Simulation summary

Formula; Space group; Theory; Result
WC-type hafnium monosulfide; -; r2SCAN; "unscreened plasma frequency 1.02 eV; RMS Fermi velocity 3.44 ×10⁵ m/s; product of electrical resistivity ρ and carrier mean free path λ 202 ×10⁻¹⁶ Ω m²; lowest Drude plasma frequency 0.93 eV; largest principal plasma frequency 1.19 eV; ρλ along the most favorable axis 180 ×10⁻¹⁶ Ω m²"
Sr3In4Al2; C2/m, #12; r2SCAN; "unscreened plasma frequency 2.57 eV; RMS Fermi velocity 4.74 ×10⁵ m/s; product of electrical resistivity ρ and carrier mean free path λ 37.3 ×10⁻¹⁶ Ω m²; lowest Drude plasma frequency 1.93 eV; largest principal plasma frequency 3.28 eV; ρλ along the most favorable axis 23.2 ×10⁻¹⁶ Ω m²"
CaAg3In2; P63/mmc, #194; r2SCAN; "unscreened plasma frequency 5.80 eV; RMS Fermi velocity 8.49 ×10⁵ m/s; product of electrical resistivity ρ and carrier mean free path λ 13.1 ×10⁻¹⁶ Ω m²; lowest Drude plasma frequency 5.49 eV; largest principal plasma frequency 5.96 eV; ρλ along the most favorable axis 12.6 ×10⁻¹⁶ Ω m²"
Y3Pt4Si2; C2/m, #12; r2SCAN; "unscreened plasma frequency 3.69 eV; RMS Fermi velocity 4.82 ×10⁵ m/s; product of electrical resistivity ρ and carrier mean free path λ 18.4 ×10⁻¹⁶ Ω m²; lowest Drude plasma frequency 2.80 eV; largest principal plasma frequency 4.80 eV; ρλ along the most favorable axis 11.8 ×10⁻¹⁶ Ω m²"
Y3Ni4Ga4; Immm; r2SCAN; "unscreened plasma frequency 3.95 eV; RMS Fermi velocity 4.27 ×10⁵ m/s; product of electrical resistivity ρ and carrier mean free path λ 14.0 ×10⁻¹⁶ Ω m²; lowest Drude plasma frequency 2.74 eV; largest principal plasma frequency 4.93 eV; ρλ along the most favorable axis 9.24 ×10⁻¹⁶ Ω m²"
Ti4NbCo; C2/m, #12; r2SCAN; "unscreened plasma frequency 3.21 eV; RMS Fermi velocity 2.41 ×10⁵ m/s; product of electrical resistivity ρ and carrier mean free path λ 12.6 ×10⁻¹⁶ Ω m²; lowest Drude plasma frequency 2.65 eV; largest principal plasma frequency 3.74 eV; ρλ along the most favorable axis 9.27 ×10⁻¹⁶ Ω m²"
Zr4CoCuP2; Pm, #6; r2SCAN; "unscreened plasma frequency 1.75 eV; RMS Fermi velocity 1.93 ×10⁵ m/s; product of electrical resistivity ρ and carrier mean free path λ 33.7 ×10⁻¹⁶ Ω m²; lowest Drude plasma frequency 1.29 eV; largest principal plasma frequency 2.03 eV; ρλ along the most favorable axis 26.1 ×10⁻¹⁶ Ω m²"
FeNbTe2; P21/c, #14; r²SCAN+rVV10; "unscreened plasma frequency 1.29 eV; RMS Fermi velocity 2.42 ×10⁵ m/s; product of electrical resistivity ρ and carrier mean free path λ 77.9 ×10⁻¹⁶ Ω m²; lowest Drude plasma frequency 0.72 eV; largest principal plasma frequency 1.61 eV; ρλ along the most favorable axis 51.1 ×10⁻¹⁶ Ω m²"
VFe14Al; Cmmm; r2SCAN; "unscreened plasma frequency 3.89 eV; RMS Fermi velocity 3.60 ×10⁵ m/s; product of electrical resistivity ρ and carrier mean free path λ 14.0 ×10⁻¹⁶ Ω m²; lowest Drude plasma frequency 3.77 eV; largest principal plasma frequency 4.11 eV; ρλ along the most favorable axis 12.3 ×10⁻¹⁶ Ω m²"
V3IrPt2; P4/mmm, #123; r2SCAN; "unscreened plasma frequency 4.38 eV; RMS Fermi velocity 3.99 ×10⁵ m/s; product of electrical resistivity ρ and carrier mean free path λ 11.2 ×10⁻¹⁶ Ω m²; lowest Drude plasma frequency 3.85 eV; largest principal plasma frequency 4.62 eV; ρλ along the most favorable axis 10.1 ×10⁻¹⁶ Ω m²"
LaMg4Zn2; Cmmm, #65; r2SCAN; "unscreened plasma frequency 4.92 eV; RMS Fermi velocity 6.23 ×10⁵ m/s; product of electrical resistivity ρ and carrier mean free path λ 13.8 ×10⁻¹⁶ Ω m²; lowest Drude plasma frequency 4.21 eV; largest principal plasma frequency 5.59 eV; ρλ along the most favorable axis 10.4 ×10⁻¹⁶ Ω m²"
SrSn; Cmcm, #63; r2SCAN; "unscreened plasma frequency 1.98 eV; RMS Fermi velocity 3.63 ×10⁵ m/s; product of electrical resistivity ρ and carrier mean free path λ 49.8 ×10⁻¹⁶ Ω m²; lowest Drude plasma frequency 1.55 eV; largest principal plasma frequency 2.45 eV; ρλ along the most favorable axis 37.1 ×10⁻¹⁶ Ω m²"
Ca8Mg2Cu; C2/m, #12; r2SCAN; "unscreened plasma frequency 3.19 eV; RMS Fermi velocity 3.51 ×10⁵ m/s; product of electrical resistivity ρ and carrier mean free path λ 19.1 ×10⁻¹⁶ Ω m²; lowest Drude plasma frequency 3.08 eV; largest principal plasma frequency 3.35 eV; ρλ along the most favorable axis 18.0 ×10⁻¹⁶ Ω m²"
La2RhIn3; Pmm2, #25; r2SCAN; "unscreened plasma frequency 3.30 eV; RMS Fermi velocity 4.00 ×10⁵ m/s; product of electrical resistivity ρ and carrier mean free path λ 19.9 ×10⁻¹⁶ Ω m²; lowest Drude plasma frequency 2.16 eV; largest principal plasma frequency 4.56 eV; ρλ along the most favorable axis 11.4 ×10⁻¹⁶ Ω m²"
PdCu4Au; F-43m, #216; r2SCAN; "unscreened plasma frequency 6.61 eV; RMS Fermi velocity 6.43 ×10⁵ m/s; product of electrical resistivity ρ and carrier mean free path λ 8.66 ×10⁻¹⁶ Ω m²"
ZrTaPd14; P4/mmm, #123; r2SCAN; "unscreened plasma frequency 3.97 eV; RMS Fermi velocity 3.36 ×10⁵ m/s; product of electrical resistivity ρ and carrier mean free path λ 13.0 ×10⁻¹⁶ Ω m²; lowest Drude plasma frequency 3.42 eV; largest principal plasma frequency 4.21 eV; ρλ along the most favorable axis 12.2 ×10⁻¹⁶ Ω m²"